DFT results

BiGeSe₄ [P6₃/mmc, hexagonal] by r2SCAN+rVV10 => calculated band-gap energy 0.00 eV
WCr₂ [I4/mmm, tetragonal] by r2SCAN => D_calc 11.85 g cm⁻³, cohesive energy per atom 4.80 eV/atom, Fermi-level density of states 0.249 per eV per atom
Y₂CdS₄ [I-4m2, tetragonal] by r2SCAN+rVV10 => average volume per atom 22.8 Å^3/atom
MnFeHfN3 [P3m1] by r2SCAN => calculated min. direct gap 0.56 eV
InSn₂Sb [I-42d, tetragonal] by G₀W₀@HSE06 with spin-orbit coupling => E_inv (G0W0, negative for inverted bands) -0.52 eV, G0W0 class margin 0.03 eV, lasting inversion energy E_inv at the G_0W_0 level 0.00 eV
CoNi₈ [I4/mmm, tetragonal], double counting: fixed, bands: r2scan, kelvin: 600 by r2SCAN+DMFT at 600 K with a fixed double counting, paramagnetic => DMFT-calculated electronic gap of the paramagnet 0.0 eV, maximum persistent local magnetic moment along one axis in the paramagnetic state (DMFT) 1.07 Bohr magnetons, largest equal-time local moment ⟨m_z²⟩^(1/2) from dynamical mean-field theory (DMFT) 1.66 Bohr magnetons
BaSrLaSc2AlO8 [Pc] by HSE06 => calculated band-gap energy 5.15 eV
copper zinc germanium sulfide [P-42m, tetragonal] by r2SCAN => net magnetization 0.00 μB per atom